PBE0-D3(BJ)/SMD//B3LYP-D4 with no outer waters predicts that the aqueous conversion of [Ta(C6H4O2)2(OH)2]⁻ (distorted octahedral, singlet, ligand bound by 4 phenolic O) to [Ta(C6H4O2)(C6H5O2)(OH)3]⁻ (octahedral, singlet, ligand bound by 3 phenolic O, protonated at phenolic O) (balanced by liquid water; ligand, in any protonation state: catecholate) (remark: not checked against measurements) has a standard Gibbs energy change at 25 °C of 26.6 kJ/mol.

optB88-vdW//rev-vdW-DF2 gives the reaction Rh(CH2CHCH2)(CO)2* → Rh(CH2CHCH2)(CO)* + CO* on Si-terminated MnP-type RhSi(011) (axes b < a < c) precovered with 20.2 Rh per nm² (surface cell area 1.58 nm²) (remark: the same calculation in rev-vdW-DF2 missed its lab check on clean surfaces' barriers; the surface itself rearranges) an energy of the transition state relative to the gas-phase reactant of -4.35 eV.

binary-encounter-Bethe (BEB) theory on G0W0 levels//ωB97X-D3(BJ) gives gaseous Cd(OH)2 (name: dihydroxocadmium) (remark: not checked against measurements) a total electron-impact ionization cross section at 12 eV of 0.225 Å², a total electron-impact ionization cross section at 15 eV of 1.07 Å², a total electron-impact ionization cross section at 20 eV of 2.65 Å², a total electron-impact ionization cross section at 30 eV of 5.27 Å², a total electron-impact ionization cross section at 50 eV of 7.82 Å² and a total electron-impact ionization cross section at 70 eV of 8.67 Å².

HSE06 hybrid DFT predicts that Pd_Ga in zinc-blende AsGa (net spin moment: 2 μB for charge -1, 1 μB for charge -2) (remark: the spin is unsure; such barriers missed their lab check, and real ones can be far lower) has a Marcus capture barrier (electron capture at charge -1) of 0.02 eV and a Marcus capture barrier (hole capture at charge -2) of 1.40 eV.